Computed values

chalcopyrite CdSb₂Si, V_Sb by HSE06 (remark: further charges may be stable) => transition level above valence band (0/-1) 0.01 eV, transition level below conduction band (0/-1) 0.93 eV
SnH₅C₂PO₃ (space group Cc) by r2SCAN+rVV10 => exfoliation energy 12.1 meV/Å², exfoliation energy 15 meV/atom, layer ionisation energy 5.68 eV
orthorhombic Ca₂Sn, Hᵢ by r2SCAN with HSE06 band edges => transition level above valence band (0/-1) 0.01 eV, transition level below conduction band (0/-1) 0.38 eV
orthorhombic O₁₂W₃Y₂, V_O, Wyckoff 8d, x = 0.24, y = 0.18, z = 0.48 by HSE06 => transition level above valence band (+2/0) 3.59 eV, transition level below conduction band (+2/0) 2.57 eV